Calculated properties

Calculations on a palladium interstitial (Pdᵢ) in alpha-gallium oxide (space group R3̄c) with r²SCAN with HSE06 band edges (remark: a further charge may be stable; a lower state may be missing) yield a most positive stable charge state of 4 e and a minimum stable charge state of 0.00 e.
Calculations on an In atom (bonded to 6 O; 3.54 Å from the defect) at an O vacancy holding one H (charge -1; as H on metal; the missing O was bonded to 1 In, 1 Ga and 2 Zn; nearest metals Ga at 1.8 Å, Zn at 1.8 Å, In at 2.4 Å, Zn at 2.4 Å and Ga at 2.6 Å) in amorphous oxide with a metal composition of In:Ga:Zn = 3:2:1 with LAK on r²SCAN geometries (remark: such values missed their lab check, which had only other elements; a learned potential made the glass; it may ionize in a larger cell; metals trap two of the electrons, and in HSE06 such forms are almost never as stable as charge +1) yield a ¹¹⁵In NMR quadrupolar coupling parameter C_Q of 110 MHz.
Calculations on a single Ru adatom on Cu(100) with Co in a quarter of its top layer with transition-state theory on r²SCAN+rVV10 with PBEsol's prefactor (remark: not checked against measurements; the added element's arrangement is assumed; the prefactor is assumed, and may be tenfold off) yield an exchange rate per path with a surface atom at 25 °C of 0.11 s⁻¹, an exchange rate per path with a surface atom at 100 °C of 59 s⁻¹, an exchange rate per path with a surface atom at 250 °C of 77000 s⁻¹ and an exchange rate per path with a surface atom at 400 °C of 4.1e+06 s⁻¹.
With HSE06 on r²SCAN geometries, we obtain for an O atom (bonded to 2 Ga and 2 Zn; 3.27 Å from the defect) at an O vacancy with one H 2.1 Å away (charge -1; as H on metal; the missing O was bonded to 2 In, 1 Ga and 1 Zn; the metals nearest to the vacant site are In at 1.3 Å, In at 2.1 Å, Ga at 2.3 Å, Zn at 2.7 Å and Ga at 3.4 Å) in amorphous InGaZnO₄ quenched at 3 K/ps (remark: such values missed their lab check; a learned potential made the glass; metals trap two of the electrons, and in HSE06 such forms are almost never as stable as charge +1) a nuclear quadrupole coupling constant C_Q of ¹⁷O of 2.75 MHz.
With DD-PBE0 on HSE06 geometries, we obtain for a silicon–vacancy defect pair (Si_Ge–V_Ge) in rutile germanium dioxide (space group P4₂/mnm) (charge -2, spin 1, about C1 symmetry, nucleus: O with 1 Si at 1.80 Å and 1 Ge at 1.93 Å, 4.16 Å from the atom with the most spin) (remark: the sign means little, as η is near 1) an oxygen-17 quadrupole coupling constant (QCC) of -13.1 MHz.
Calculations on one HF molecule in As₂Se₃ in non-crystalline form (at rest in the deepest energy well of a single cell, centered 2.83 Å from the closest atom of the undisturbed matrix, with a closest contact of 2.12 Å between H and Se) with r²SCAN+rVV10 (remark: a learned potential made the glass) yield a net AIM charge on the molecule of -0.11 e, a length of the intramolecular bond (r_intra) of 0.969 Å, a largest atomic displacement u_max (glass atoms only) of 0.23 Å and an E_strain (glass) of 0.05 eV.
Calculations on Ir on Ti's site in tetragonal SrTiO3 (space group I4/mcm) (net spin 3 μB at charge +2 and 2 μB at charge +1) with DD-r²SCAN (remark: depends on the cell's size; may include a distortion of the host itself) yield a (2+/+) CTL above the VBM of 1.49 eV and a (2+/+) CTL below the CBM of 2.26 eV.
With RPBE, we obtain for interstitial fluorine at the coincidence boundary between IrAl(110) and the O-terminated (0001) surface of α-quartz SiO₂ (interfacial solute density of one atom per 1.27 nm², 10:6 surface cells in coincidence at 0°, SiO₂ side strained by 1.4% and -0.6%) (remark: the same calculation in r2SCAN missed its lab check; an idealized interface, with no sites tried inside the SiO2; the partner has distorted; the conductor would break within itself first; the fracture surfaces are metastable; the bare oxygen-rich face may have a lower form) a Rice-Wang change in work of separation per solute atom, solute on the IrAl fracture surface (negative if embrittling) of -1.78 eV.